compound, symmetry, system, theory, remark, result
Gd3GaO, Pm-3m, -3.6% uniaxial deformation along [001], HSE12s, not the ground state, calculated Eg 0.0 eV
ReO3-type calcium hexafluorozirconate, -, -, HSE06, -, calculated Eg 9.3 eV
Ti2TaSn, Fm-3m, -, PBEsol, -, bulk resistivity at room temperature 37 μΩ-cm
ZrNb2N, P4/nmm, -, LDA, "doubtful: the average over energy may be far from the value at the Fermi level itself, and can even change the other way", density of states N(E) averaged over approximately EF ± 0.2 eV 0.746 states/eV per atom
SrRu2O6, P-31m, -, OFR2, -, volume per atom 13 Å^3/atom
Ba4N2FI, R-3m, -, PBEsol, -, enthalpy of formation -1.5 eV atom⁻¹
GaAlAs2, P21/m, -, SCAN, doubtful: it includes the strain energy of another functional's geometry, enthalpy of formation -0.3 eV atom⁻¹
SrMgIn3, I-4m2, -, AM05+SOC, doubtful: it includes the strain energy of another functional's geometry, enthalpy of formation -0.3 eV atom⁻¹
Au2Ag8InSb, C2/m, P = 2.5 GPa, PET-MAD-S 1.6 (machine-learned potential), -, lowest zone-center optical phonon frequency (negative if imaginary) 54.64 cm-1
ordered Ge0.5Si0.5O2, Cmmm, P = 4 GPa, HSE06, -, calculated direct band gap 5.467 eV
VCu, P2_1/m, -, PET-MAD-S 1.6 (machine-learned potential), doubtful: it relaxed to a cell whose proportions differ from the given one's by over 8%, enthalpy of formation 0.1 eV atom⁻¹
Ga2Sc2AlN5, R3m, at 3 GPa, r2SCAN, without LO-TO splitting, highest optical phonon frequency at Γ 746 cm-1
ordered Cd0.25Hg0.25Zn0.5Se, Cm, -, B1WC, -, calculated Eg 1.2 eV
ZrPt2Ge3, Pm, -, PBEsol, without LO-TO splitting, highest optical phonon frequency at Γ 251 cm-1
Zr2PbGeS6Se2, Cm, P = 1.5 GPa, LDA, -, calculated direct band gap 0.561 eV
Al3PSb2, P3m1, -, PBEsol, -, enthalpy of formation -0.2 eV atom⁻¹
MgCdZn4S6, P3m1, -, PBEsol, -, harmonic mean of the directional hole effective masses 0.568 m0; G_VRH 26.25 GPa; Hill-averaged Young's modulus 70.01 GPa; elastic tensor component C11 105.8 GPa; elastic tensor component C12 53.58 GPa
ordered AlP0.5Sb0.5, R3m, -, r2SCAN, -, volume per atom 25 Å^3/atom
MgInBr2Cl, P4/mmm, "+3% [110] uniaxial strain, lateral dimensions fixed", r2SCAN, -, lowest zone-center optical phonon frequency (negative if imaginary) -34.97 cm-1
TiWVC3, P3m1, +0.5% isotropic strain within the (10-10) plane, PET-OMAD-S (machine-learned potential), without LO-TO splitting, highest optical phonon frequency at Γ 684 cm-1
LaAl2Si2, P-3m1, +2% isotropic strain within the (0001) plane, HISS, without LO-TO splitting, highest optical phonon frequency at Γ 363 cm-1
MoPt3Cu2, P4/mmm, -, optB88-vdW, -, density of states N(E) averaged over approximately EF ± 0.2 eV 0.626 states/eV per atom
HfRhNiCu, Pmmm, -, GAM, -, enthalpy of formation -0.5 eV atom⁻¹
KAlGeO4, I-4, -, RS-DDH, -, calculated direct band gap 8.178 eV
rubidium auride, Fm-3m, fixed CsAu cell, GLLB-SC, -, calculated direct band gap 5.914 eV
ordered BeSn0.5Ge0.5As2, I-4, "(001) plane strained biaxially by +2%, remaining dimensions unchanged", RS-DDH, -, calculated direct band gap 1.449 eV
Fr2PIBr4, I4mm, -, HSE06, -, calculated direct band gap 3.260 eV
Ga3Al3TeSe2S3, P31m, +2% isotropic strain within the (0001) plane, PET-OMat-S+D3(BJ) (machine-learned potential), -, lowest zone-center optical phonon frequency (negative if imaginary) 70.11 cm-1
CaCuSn, P4/nmm, -, HISS, -, calculated Eg 0.0 eV
Ba4SbTe2Cl, I4/mmm, -, SevenNet-l3i5 (machine-learned potential), -, G_VRH 9.61 GPa; Hill-averaged Young's modulus 25.78 GPa; elastic tensor component C11 59.15 GPa; elastic tensor component C12 11.08 GPa; elastic tensor component C13 13.10 GPa; elastic tensor component C33 51.68 GPa
Ba2SrO3, P-3m1, -, PBEsol, -, enthalpy of formation -2.7 eV atom⁻¹
PdNiSn2, P4/mmm, -, PBEsol, -, enthalpy of formation -0.2 eV atom⁻¹